1. aqueous conversion of [Fe(HP2O7)(OH)(H2O)3]⁻ (octahedral, sextet, ligand bound by 2 phosphoryl O, protonated at phosphoryl O) to [Fe(H2P2O7)(OH)2(H2O)2]⁻ (octahedral, sextet, ligand bound by 2 phosphoryl O, protonated at phosphoryl O ×2), balanced by liquid water; ligand, in any protonation state: pyrophosphate: r2SCAN-D4/SMD//B3LYP-D4 with no outer waters (remark: not checked against measurements) standard-state Gibbs free energy change (25 °C) 3.4 kJ mol⁻¹
2. free-standing (001) slab of monoclinic (P21/c) Hf0.5Zr0.5O2 with 6 cation layers, Hf and Zr in alternate planes, with 4 H2O taken up on each face per 27 Å² cell: LDA on r2SCAN+rVV10 geometries (remark: not checked against measurements; some molecules are loosely bound and turn easily; sensitive to the arrangement of H) magnitude of the vacuum potential step across the slab 1.51 eV
3. stack of monoclinic HfO2(010) between W(110) electrodes with 5.6 more O per nm², interface 1: DFT (r2SCAN) (remark: one small model of the interface; the same calculation in HSE06 failed its lab check on electron barriers) EF − E_VBM of the oxide 3.50 eV
4. amorphous SiBCN with 8 at.% H (Si28B24N54C8H10 model), one H2 molecule, at one cell's lowest site, centred 2.39 Å from the nearest atom of the undisturbed glass, closest contact H to H 2.31 Å: r2SCAN on r2SCAN+rVV10 geometries (remark: not checked against measurements; the glass is a bond-switching model; for the intact gas, which may also react with the glass) solution energy E_sol (gas-phase reference, negative = bound) -0.06 eV
5. amorphous InGaZnO_x (In/Ga/Zn molar ratio 4/2/3), In atom (bonded to 6 O at 2.09 to 2.42 Å), defect-free, quenched sample 3: HSE06 on r2SCAN geometries (remark: such values missed their lab check, which had only other elements; a learned potential made the glass) ¹¹⁵In nuclear quadrupole coupling constant (C_Q) 101 MHz
6. In-Zn-O in the amorphous phase (In:Zn at. ratio 1:2), H atom (neighbours Zn at 1.69 Å (which has 4 O), In at 2.06 Å (5 O); nearest O at 2.23 and 2.48 Å) with the most spin in its sphere at interstitial H (charge 0; as H on metal; nearest metals Zn at 1.7 Å, In at 2.1 Å, In at 2.5 Å, Zn at 2.9 Å and Zn at 3.0 Å): DFT (r2SCAN) (remark: a learned potential made the glass; the structure isn't a minimum in HSE06; this form is never the stable one in HSE06) s-orbital spin population in the atom's PAW sphere 0.162 electrons
7. Lu3Ni8Al in P63/mmc, r2SCAN structure: r2SCAN + SOC average Fermi velocity 2.09 ×10⁵ m/s
8. gaseous aluminium monochloride (AlCl), Al atom (bonded to Cl), isolated molecule: PBEsol ΔSCF on r2SCAN+rVV10 geometries (remark: its lab check passed, but lacked some of these elements; its calibration, in a metal, may not carry over) Al 2p3/2 binding energy (referenced to the vacuum level, calibrated to one measured line) 81.95 eV
9. gas-phase dissociative electron attachment e⁻ + WOCl4(NHMe2) → WOCl3(NHMe2)⁻ + Cl: B2GP-PLYP-D3(BJ)//ωB97X-D3(BJ) (remark: not checked against measurements; a ground state's spin is unsure) reaction threshold energy from thermochemistry at 0 K 1.04 eV
10. gaseous AlH2(PH3), name: dihydrido(phosphine)aluminium: r2SCAN-D4//ωB97X-D3(BJ) (remark: not checked against measurements) vertical ionisation energy (VIE) 6.84 eV, adiabatic ionization energy 6.12 eV, EA_vert 0.37 eV, adiabatic electron affinity 0.75 eV, vertical detachment energy of the anion 1.06 eV
11. amorphous InGaZnO_x (In/Ga/Zn molar ratio 1/3/2), O atom (bonded to 2 In and 1 Ga; 2.66 Å from the defect) at an O vacancy holding one H (charge +1; as H on metal; the missing O was bonded to 1 In and 2 Ga; nearest metals Ga at 1.8 Å, In at 2.1 Å, Ga at 2.8 Å, Ga at 3.2 Å and Ga at 3.2 Å): HSE06 on r2SCAN geometries (remark: such values missed their lab check; a learned potential made the glass) ¹⁷O quadrupolar coupling constant C_Q 6.41 MHz
12. amorphous Ta2O5 with 4.7×10¹⁴ OH/cm², reaction O-H* + Hf(MeCp)2Me2 → O-Hf(MeCp)2Me* + CH4 (Hf(MeCp)2Me2 = dimethylbis(methylcyclopentadienyl)hafnium), 1.27 nm² cell: rev-vdW-DF2//r2SCAN+rVV10 (remark: r2SCAN+rVV10 missed its lab check on barriers; one patch of a glass that a learned potential made; the saddle covers only part of the step; the slab has a lower form) ETS − EIS, with the adsorbed state as initial state (IS) 0.35 eV, energy of the transition state with respect to the separated reactants -0.87 eV
13. the gas-phase dissociation CH2FCF2 → C2HF3 + H, parent molecule: 1,1,2-trifluoroethyl radical: B2GP-PLYP-D3(BJ)//ωB97X-D3(BJ) (remark: not checked against measurements) D_0 1.84 eV
14. Si dangling bond (backed by two O and one Si) with B in place of the Si near the interface of SiO2 on Si0.75Ge0.25(110) strained to Si, 1.4 Å into the amorphous SiO2 from interface 1: HISS (remark: one site in one model; not checked against measurements) passivation reaction energy (negative if exothermic) exchanging atoms with α-rhombohedral B and Si (Fermi level at mid-gap of Si0.75Ge0.25) -1.01 eV
15. the gas-phase silylation PtCl2(CO)2 + Si2H6 → Pt(SiH3)Cl(CO)2 + SiH3Cl: ωB97M-V//ωB97X-D3(BJ) (remark: not checked against measurements) enthalpy of reaction at 298 K -121.3 kJ mol⁻¹, reaction Gibbs free energy (T = 100 °C, p = 1 bar) -124.8 kJ mol⁻¹, reaction Gibbs free energy (T = 200 °C, p = 1 bar) -125.4 kJ mol⁻¹, reaction Gibbs free energy (T = 300 °C, p = 1 bar) -125.8 kJ mol⁻¹, reaction Gibbs free energy (T = 400 °C, p = 1 bar) -126.2 kJ mol⁻¹
16. AlN (aluminium nitride), sulfur-for-nitrogen substitution next to an oxygen-for-nitrogen substitution, charge 0, atom: O with 3 Al at 1.76 to 1.88 Å, part of the defect: HSE06 ΔSCF on r2SCAN geometries (remark: such values missed their lab check) O 1s core-level binding energy shift relative to substitutional O on the N site in charge state +1 -2.78 eV
17. the aqueous conversion of [Bi(C2H3N3)(H2O)7]³⁺ (dodecahedral, singlet, ligand bound by 1 ring N, protonated at ring N) to [Bi(C2H3N3)(H2O)8]³⁺ (capped square antiprismatic, singlet, ligand bound by 1 ring N, protonated at ring N), balanced by liquid water; ligand, in any protonation state: 1,2,4-triazole: ωB97M-V/SMD//B3LYP-D4 with 12 explicit outer waters and a learned potential's vibrations (remark: not checked against measurements; unsure by about 10 kJ/mol) standard-state Gibbs free energy change (25 °C) 11.0 kJ mol⁻¹
18. hydroxylated m-ZrO2(-111) with 4.5 bridging OH/nm², reaction HfCl4 → HfCl3* + Cl*, 1.33 nm² cell: rev-vdW-DF2//r2SCAN+rVV10 (remark: r2SCAN+rVV10 missed its lab check on barriers; an unconfirmed saddle; the saddle may be that of another motion) energy of the transition state with respect to the separated reactants -1.68 eV
19. H–Si(111) (one Si–H bond per top-layer atom), O atom (in ClMoO2; bonded to Mo; one of 2 alike) of the adsorbed product of the step Si-H* + MoO2Cl2 → Si-MoO2Cl* + HCl, coverage 0.87 per nm²: r2SCAN ΔSCF on r2SCAN+rVV10 geometries (remark: not checked against measurements; the product may have lower forms) O 1s initial-state shift vs. Mo-bound O in MoO2Cl2(g) -0.75 eV
20. wurtzite GaN with Y on 8.33% of the cation sites, (0001) film at -1% biaxial strain, one quasi-random Ga44Y4N48 cell: DFT (LDA) (remark: not checked against measurements) open-circuit LA velocity along c, vL^D 7.63 km/s
21. the reaction MoO2I2* + BH2* → MoO2I* + BH2I* on Mo(321): harmonic transition-state theory on rev-vdW-DF2 (remark: this method missed its lab check on barriers; only an estimate, as no saddle converged) log10 of the forward rate constant in site⁻¹ s⁻¹ at 200 °C and unit coverages -5.0, log10 of the forward rate constant in site⁻¹ s⁻¹ at 300 °C and unit coverages -2.0, log10 of the forward rate constant in site⁻¹ s⁻¹ at 400 °C and unit coverages 0.0, log10 kb (s⁻¹ per site, unit coverages) at 300 °C 8.6
22. near-interfacial V_O center in the Al2O3 (amorphous)/β-Ga2O3(-201) stack, 0.7 Å into the amorphous Al2O3 from interface 2, at a site bonded to 2 Al + 2 Ga: HISS (remark: one site in one model; shallow levels aren't counted; a lower structure may be missing) stable charge with the Fermi level at the VBM of β-Ga2O3 2 e, stable charge with the Fermi level at the CBM of β-Ga2O3 0.00 e
23. amorphous InGaZnO4 (a-InGaZnO4), O atom (bonded to 3 In and 1 Zn at 1.94 to 2.25 Å), defect-free, quenched sample 3: HSE06 on r2SCAN geometries (remark: such values missed their lab check; a learned potential made the glass) ¹⁷O quadrupolar coupling constant C_Q -1.61 MHz
24. a 2-atom Al cluster on Co(0001), lowest form found, unreacted with the surface: RPBE (remark: the same calculation in r2SCAN+rVV10 missed its lab check) binding energy per atom relative to isolated adatoms (positive = bound) 0.14 eV, single-atom removal energy, referenced to an isolated adatom on the surface 0.28 eV, formation energy per atom relative to the bulk metal -0.11 eV, average energy per atom needed to remove all atoms of the cluster from the surface to vacuum as free atoms 3.27 eV
25. a free-standing (100) film of 6 cation layers cut from monoclinic (P21/c) HfO2, with 1 H2O taken up on each face per 27 Å² cell: r2SCAN on r2SCAN+rVV10 geometries (remark: not checked against measurements) E − E_ref (ref.: bulk monoclinic P21/c with isolated H2O at 0 K) 230.4 meV per cation
26. tetragonal (P42/nmc) ZrO2 with Ti on 37.5% of the cation sites, stress-free, one quasi-random Zr20Ti12O64 cell: hybrid DFT (HSE06) (remark: not checked against measurements; the tetragonal cell is distorted, and is tetragonal only on average) calculated band-gap energy (counting any defect levels) 4.65 eV
27. clean Ru(0001), reaction HfI4 → HfI3* + I* at a full inhibitor layer of aniline (bound by aniline → C6H6N* + ½ H2; 1.9 per nm²), less one molecule per cell,, 1.57 nm² cell: optB88-vdW//r2SCAN+rVV10 (remark: not checked against measurements; other bonds change too) energy of the transition state with respect to the separated reactants -4.37 eV, ETS − EIS, with the adsorbed state as initial state (IS) 0.07 eV, ΔETS, inhibited minus uninhibited surface, each at its best site 0.27 eV, adsorbed-product state energy with respect to the isolated reactants -4.46 eV
28. GaN (gallium mononitride), interstitial hydrogen next to a phosphorus-for-nitrogen substitution, charge 0, spin 1/2, about Cs symmetry, nucleus: P with 1 H at 1.69 Å and 4 Ga at 2.22 to 2.27 Å, part of the defect, 1.69 Å from the atom with the most spin: PBEsol on HSE06 geometries (remark: this charge is never the stable one; the isotropic part lacks core polarization; in a test radical the isotropic part was over 25% off the all-electron value) ³¹P isotropic hyperfine interaction a_iso 294 MHz, ³¹P dipolar HFC A_dip (A∥ = A_iso + 2A_dip) 29.8 MHz
29. cubic diamond (carbon), substitutional aluminum, in its lowest form at each charge: hybrid DFT (HSE06) P_min (q = 0), lowest principal value of the elastic dipole tensor Pij (P > 0 for expansion) 23.7 eV, P2 (q = 0), elastic dipole tensor eigenvalue with P1 ≤ P2 ≤ P3 (positive for expansion) 32.4 eV, highest principal component of the elastic dipole tensor, P_max (charge state 0, positive for expansion of the host) 32.4 eV
30. Ni in place of one Rh atom in the top plane of the stepped Rh(211) surface: r2SCAN+rVV10 on rescaled rev-vdW-DF2 geometries (remark: the same calculation in rev-vdW-DF2 missed its lab check on pure metals; the slab may have a lower magnetic state) energy change on replacing one Rh with Ni (solid Rh and ferromagnetic solid Ni reservoirs) -0.03 eV, segregation energy relative to the equivalent site 4.5 Å below the surface (negative if this site is favored) -0.32 eV
31. Cu(100) + 15.8 Br/nm² (adsorbed on the bare surface), reaction Br(g) → Br(surface), 1.01 nm² cell: r2SCAN+rVV10 (remark: this method missed its lab check; a rebuilt layer, which a real surface needn't reach) ΔEr averaged over coverage from 0 to this value -2.57 eV
32. Mg substituting for one Si atom at a depth of 4.6 Å in Si-terminated NiSi2(111): rev-vdW-DF2 (remark: this method missed its lab check on pure metals) energy to replace one silicon atom with magnesium using the elemental solids as reservoirs -0.37 eV